Computed values

Q: What does DFT-HSE06 give for Pb2OI2 (space group Ibam)?
A: The calculated band gap is 2.80 eV.

Task: estimate the DFT-HSE06 result for Li2PdO2 (space group Immm).
Answer: calculated band gap 3.20 eV

Q: What does DD-r2SCANH with spin-orbit coupling give for HfTiO4 (space group I41/a)?
A: The calculated band gap is 5.45 eV.
When HfTiO4 (orthorhombic, Pbcn) is measured, the optical gap is 3.42 eV (nanostructure, nanocrystalline sputtered film, allowed indirect transition, optical transmission).

Q: What does DFT-PBE give for CrTa2O6 (space group Immm)?
A: The calculated band gap is 0.62 eV.